Calculated properties

When diffusive transport of silicon in the bulk of molybdenum is calculated with GGA-PBEsol (remark: the same calculation in r2SCAN missed its lab check), the migration barrier of the pair of substitutional Si and a vacancy on Mo sites is 1.24 eV.